Simulation summary

karelianite (V₂O₃) (uniaxial strain ε = -1.5% along [0001]) was studied in PBE (remark: doubtful), where its N(E) within ~0.2 eV of EF equals 0.355 states/eV per atom and its spin polarization near EF equals 49.40 %.
Within PBEsol, Ni₃AgIn₆ in P3m1 ((112̄0)-plane biaxial strain: -2.4%) is found to have a N(E) within ~0.2 eV of EF of 0.264 states/eV per atom and a mean in-plane stress σ∥ (positive = tensile) of -4.779 GPa.
HfTiW₂Mo₂ in Imm2 ((001)-plane biaxial strain: +2%) was studied in PBEsol, where its N(E) within ~0.2 eV of EF equals 0.503 states/eV per atom, its strain energy per atom equals 11.64 meV/atom and its mean in-plane stress σ∥ (positive = tensile) equals 5.444 GPa.
Within AM05, Sr₂BiNbO₆ in P4/mmm (at p = 5 GPa) is found to have a N(E) within ~0.2 eV of EF of 0.130 states/eV per atom.
AgLiTa2S6 in Cmmm (at 1.5 GPa) was studied in revTPSS, where its N(E) within ~0.2 eV of EF equals 0.202 states/eV per atom.
Within LDA, Cd₂NF in P3̄m1 (fixed Ca₂NF cell) is found to have a N(E) within ~0.2 eV of EF of 0.194 states/eV per atom and an average vF of 2.060 10⁵ m/s.
Within AM05, K₂OsMoO₆ in P4/mmm is found to have a N(E) within ~0.2 eV of EF of 0.291 states/eV per atom.
K₂ZrMoSe₆ in P4/mmm (at p = 6 GPa) was studied in PBE+U, where its N(E) within ~0.2 eV of EF equals 0.600 states/eV per atom.
Within LDA, SrFe₂SnO₆ in P4/mmm (at p = 8 GPa) is found to have a N(E) within ~0.2 eV of EF of 0.468 states/eV per atom, a spin polarization near EF of -18.18 % and a max. atomic spin moment ms of 1.955 Bohr magnetons.
rock-salt SnSb in Fm-3m was studied in PBE (remark: doubtful), where its N(E) within ~0.2 eV of EF equals 0.489 states/eV per atom.
AlCu in P6₃/mmc was studied in PW91, where its N(E) within ~0.2 eV of EF equals 0.434 states/eV per atom and its average vF equals 9.494 10⁵ m/s.
ordered Hf₀.₇₅Zr₀.₂₅ in Pmm2 (at p = 1 GPa) was studied in PBEsol, where its N(E) within ~0.2 eV of EF equals 0.822 states/eV per atom and its average vF equals 3.276 10⁵ m/s.